Simulation summary

- non-crystalline InGaZnO4 formed by cooling at 270 kelvin per picosecond, Zn atom (with a share of the trapped electrons; neighbours O at 1.93, 2.02 and 2.24 Å; nearest metal Zn at 2.42 Å; 3.48 Å from the defect) at interstitial H (charge -1; as a hydroxyl; nearest metals In at 2.7 Å, In at 2.8 Å, Ga at 3.2 Å, In at 3.5 Å and Zn at 3.5 Å): HSE06 on r2SCAN geometries (remark: such values missed their lab check; a learned potential made the glass; it may ionize in a larger cell; metals trap two of the electrons, and in HSE06 such forms are almost never as stable as charge +1) ⁶⁷Zn quadrupolar coupling constant C_Q 25.8 MHz, EFG asymmetry parameter η 0.67
- amorphous indium gallium zinc oxide with an atomic ratio of In:Ga:Zn = 1:1:4, Zn atom (bonded to 4 O; 1.97 Å from the defect) at an O vacancy (charge 0; the missing O was bonded to 1 In, 1 Ga and 1 Zn; nearest metals In at 1.9 Å, Zn at 2.0 Å, Ga at 2.0 Å, Zn at 3.2 Å and Zn at 3.3 Å): r2SCAN (remark: such values missed their lab check; a learned potential made the glass; it may ionize in a larger cell) ⁶⁷Zn quadrupolar coupling constant C_Q 17.2 MHz, EFG asymmetry parameter η 0.64
- amorphous indium gallium zinc oxide with an atomic ratio of In:Ga:Zn = 1:3:6, Zn atom (bonded to 5 O at 1.97 to 2.47 Å), defect-free, melt-quenched sample 1: r2SCAN with semicore states (remark: such values missed their lab check; a learned potential made the glass) ⁶⁷Zn quadrupolar coupling constant C_Q -22.3 MHz
- amorphous In-Ga-Zn oxide (In:Ga:Zn = 1:2:1), Zn atom (bonded to 4 O at 1.93 to 2.03 Å), defect-free, quenched sample 4: HSE06 on r2SCAN geometries (remark: such values missed their lab check; a learned potential made the glass) ⁶⁷Zn quadrupolar coupling constant C_Q 37.0 MHz
- amorphous indium gallium zinc oxide with an atomic ratio of In:Ga:Zn = 5:1:6, Zn atom (bonded to 5 O; to 4 O without the defect; 2.52 Å from the defect) at interstitial H (charge -1; as a hydroxyl; nearest metals Zn at 2.4 Å, Zn at 2.5 Å, In at 2.5 Å, Zn at 2.5 Å and In at 2.9 Å): LAK on r2SCAN geometries (remark: such values missed their lab check; a learned potential made the glass; metals trap two of the electrons, and in HSE06 such forms are almost never as stable as charge +1; includes a lasting rearrangement of the glass) ⁶⁷Zn quadrupolar coupling constant C_Q 30.4 MHz
- amorphous In-Zn mixed oxide with a molar In-to-Zn ratio of 1:1, Zn atom (bonded to 4 O; 3.55 Å from the defect) at an O vacancy holding one H (charge -1; as H on metal; the missing O was bonded to 2 In and 1 Zn; nearest metals In at 1.9 Å, Zn at 2.1 Å, In at 2.2 Å, In at 3.2 Å and Zn at 3.6 Å): r2SCAN (remark: such values missed their lab check; a learned potential made the glass; the structure isn't a minimum in HSE06; it may ionize in a larger cell; metals trap two of the electrons, and in HSE06 such forms are almost never as stable as charge +1) ⁶⁷Zn quadrupolar coupling constant C_Q -10.2 MHz, EFG asymmetry parameter η 0.76
- amorphous indium gallium zinc oxide with an atomic ratio of In:Ga:Zn = 1:4:1, Zn atom (bonded to 5 O at 1.97 to 2.12 Å), defect-free, melt-quenched sample 2: HSE06 on r2SCAN geometries (remark: such values missed their lab check; a learned potential made the glass) ⁶⁷Zn quadrupolar coupling constant C_Q 14.7 MHz
- amorphous indium gallium zinc oxide with an atomic ratio of In:Ga:Zn = 3:1:1, Zn atom (bonded to 4 O; 3.70 Å from the defect) at interstitial H (charge +1; as a hydroxyl; nearest metals Zn at 2.4 Å, Zn at 2.4 Å, In at 2.6 Å, Zn at 2.8 Å and Zn at 2.9 Å): HSE06 on r2SCAN geometries (remark: such values missed their lab check; a learned potential made the glass) ⁶⁷Zn quadrupolar coupling constant C_Q -16.9 MHz
- amorphous Ga-Zn oxide (Ga:Zn = 1:2), Zn atom (bonded to 5 O; to 4 O without the defect; 3.47 Å from the defect) at interstitial H (charge -1; as a hydroxyl; nearest metals Ga at 2.3 Å, Zn at 2.4 Å, Ga at 2.7 Å, Ga at 2.8 Å and Zn at 2.9 Å): LAK on r2SCAN geometries (remark: such values missed their lab check; a learned potential made the glass; metals trap two of the electrons, and in HSE06 such forms are almost never as stable as charge +1) ⁶⁷Zn quadrupolar coupling constant C_Q -17.5 MHz
- amorphous In-Zn mixed oxide with a molar In-to-Zn ratio of 1:3, Zn atom (bonded to 4 O at 1.91 to 2.07 Å), defect-free, melt-quenched sample 1: LAK on r2SCAN geometries (remark: such values missed their lab check; a learned potential made the glass) ⁶⁷Zn quadrupolar coupling constant C_Q 17.2 MHz
- amorphous indium gallium zinc oxide with an atomic ratio of In:Ga:Zn = 3:1:2, Zn atom (bonded to 4 O at 1.92 to 2.02 Å), defect-free, melt-quenched sample 1: LAK on r2SCAN geometries (remark: such values missed their lab check; a learned potential made the glass; the sign means little, as η is near 1) ⁶⁷Zn quadrupolar coupling constant C_Q -11.3 MHz
- amorphous In-Zn mixed oxide with a molar In-to-Zn ratio of 1:5, Zn atom (neighbours O at 1.89, 1.96 and 2.00 Å; H at 1.71 Å; nearest metal Zn at 2.77 Å; 1.71 Å from the defect) at an O vacancy holding one H (charge +1; as H on metal; the missing O was bonded to 1 In and 3 Zn; nearest metals Zn at 1.9 Å, Zn at 2.0 Å, In at 2.4 Å, Zn at 2.8 Å and Zn at 3.1 Å): HSE06 on r2SCAN geometries (remark: such values missed their lab check; a learned potential made the glass) ⁶⁷Zn quadrupolar coupling constant C_Q -15.0 MHz, EFG asymmetry parameter η 0.64
- amorphous indium gallium zinc oxide with an atomic ratio of In:Ga:Zn = 1:1:2, Zn atom (bonded to 3 O; to 4 O without the defect; 2.57 Å from the defect) at an O vacancy holding two H (charge 0; as two H on metals; the missing O was bonded to 1 In and 3 Zn; nearest metals Zn at 1.8 Å, In at 2.1 Å, Zn at 2.1 Å, Zn at 2.6 Å and Zn at 3.5 Å): r2SCAN (remark: such values missed their lab check; a learned potential made the glass) ⁶⁷Zn quadrupolar coupling constant C_Q 48.5 MHz, EFG asymmetry parameter η 0.41
- amorphous In-Zn oxide (In:Zn = 1:2), Zn atom (bonded to 4 O; 2.23 Å from the defect) at an O vacancy (charge +2; the missing O was bonded to 1 In and 3 Zn; nearest metals Zn at 2.0 Å, Zn at 2.2 Å, In at 2.4 Å, Zn at 2.7 Å and Zn at 3.3 Å): HSE06 on r2SCAN geometries (remark: such values missed their lab check; a learned potential made the glass; includes a lasting rearrangement of the glass) ⁶⁷Zn quadrupolar coupling constant C_Q 30.4 MHz